Simulation summary

CoGe4Ni3 [R3] (on the lattice of CoNi3Si4) was studied in DFT-LDA, where its electronic DOS g(EF) equals 0.414 states/eV per atom.
CsCl-type MnV was studied in DFT (PBE), where its electronic DOS g(EF) equals 0.291 states/eV per atom and its mean Fermi velocity ⟨vF⟩ equals 5.701 10⁵ m/s.
CaNbO6Sc2 [R32] was studied in DFT (PBEsol), where its electronic DOS g(EF) equals 0.487 states/eV per atom.
CSn3 [P3m1] was studied in vdW-DF, where its electronic DOS g(EF) equals 0.557 states/eV per atom.